With r2SCAN+U+rVV10 shifted to the HSE06 gap, we obtain for VK2I5 in C2 a calculated absorption onset relative to the band gap of 0.07 eV, a photon energy at which the direct absorption coefficient reaches 10 μm⁻¹ of 2.69 eV, a direct optical absorption coefficient α at λ = 589 nm of 0.00 per μm and an ideal PCE at 0.5 μm absorber thickness (direct transitions only) of 15.0 %.
Calculations on BiPd9Ti2 in P4/mmm with r²SCAN yield a resistivity–mean free path product along the worst axis of 49.0 ×10⁻¹⁶ Ω m².
With r²SCAN, we obtain for Cu4Ru2La3 in C2/m a R at λ = 450 nm of 57 %, a R at λ = 550 nm of 59 %, a R at λ = 633 nm of 60 % and a R at λ = 650 nm of 60 %.
With r²SCAN, we obtain for SrBa5O6 in C2/m a Pugh's ratio B/G of 1.96, a longitudinal sound velocity vL of 4.72 km s⁻¹, a transverse wave speed cT of 2.60 km s⁻¹, an average sound velocity of 2.89 km s⁻¹, a Debye characteristic temperature of 314 K and a minimum phonon thermal conductivity of 0.73 W/(m·K).